DFT results

| Formula | Symmetry | System | Functional | Remark | Result |
|---|---|---|---|---|---|
| low-cristobalite SiO2(101) carrying 4.9 single (Q³) SiOH groups per 100 Å² | - | reaction O-AlCl2* + OH → O-AlCl(OH)* + Cl (ligand's substitution by a radical; following O-H* + AlCl3 → O-AlCl2* + HCl; the grafted Al is bonded to one O and one OH of the surface), 1.63 nm² cell | rev-vdW-DF2//r2SCAN+rVV10 | not checked against measurements | transition-state energy (relative to the separated reactants) -1.10 eV; reverse barrier (from the adsorbed products) 0.14 eV |
| the gas-phase reaction AlMe2Cl(CO) → AlMe2Cl + CO | - | - | ωB97M-V//PBE0-D3(BJ) | this method missed its lab check | bond dissociation enthalpy at 298 K 28.3 kJ/mol; Gibbs energy of reaction at 298 K and 1 bar -13 kJ/mol; Gibbs energy of reaction at 500 K and 1 bar -41 kJ/mol; Gibbs energy of reaction at 700 K and 1 bar -69 kJ/mol |
| OH- and NH-terminated β-Si3N4(0001) (6.0 OH/nm², 6.0 NH/nm²) | - | bis(cyclopentadienyl)dimethylhafnium adsorbed, 1.50 nm² cell, gas at 10 Pa | transition-state theory on HSE06-D3(BJ)//r2SCAN+rVV10 | not checked against measurements; the slab has a lower form | log10 of the equilibrium fractional coverage by the intact molecule, ignoring reactions (250 °C) -7.2 |
| Σ33(118) symmetric tilt grain boundary with a [1-10] tilt axis in BCC W | - | - | DFT (r2SCAN) | not checked against measurements | work of separation to the crystal's plain, relaxed faces 5.85 J/m²; work of cleaving the perfect crystal on the boundary's planes 8.42 J/m² |
| AlSb | F-43m | coherent twin boundary on (111), a rotation twin, under 2% compressive biaxial strain in the plane | DFT (r2SCAN) | not checked against measurements | fault energy 7.8 mJ/m² |
| a free-standing (001) film of 6 cation layers cut from θ (C2/m) Al2O3 | - | indexed on a 11.8 × 2.9 × 5.6 Å cell, 2×1 cell, with 1 × (O replaced by 2 Cl) on each face per 34 Å² cell | r2SCAN+rVV10 | the same calculation in HSE06 missed its lab check; the k-mesh can miss a band edge | ionisation energy (from the bulk band edge, mean of both faces) 8.58 eV |
| 4H-SiC | - | substitutional B impurity at the C site (B(C)), 4H polytype, charge 0, spin 1/2, on the quasi-cubic site of C, about C1 symmetry, nucleus: C with 4 Si at 1.87 to 1.89 Å, 3.07 Å from the atom with the most spin | hybrid DFT (HSE06) | - | isotropic ¹³C hyperfine coupling a 3.14 MHz; axial ¹³C hyperfine coupling b (A∥ = a + 2b) 2.70 MHz; net spin on the atom (in its Voronoi cell) 0.024 electrons; net s spin on the atom (in its PAW sphere) 0.001 electrons; net p spin on the atom (in its PAW sphere) 0.014 electrons |
| Ru | P6_3/mmc | ledge along [-12-10] on the (10-10)-oriented surface, unreconstructed, terrace ending in a close pair of planes, one layer high, from the vicinal (40-41) surface with terraces 16.9 Å wide, lowest-energy edge termination in PBEsol, whose least coordinated atom is Ru with 8 neighbours | r2SCAN+rVV10 on rescaled PBEsol geometries | run without spin, though a magnetic state lies lower; such dipoles came out smaller than the few measured ones | step dipole moment per period (positive if it lowers the work function) -0.031 D |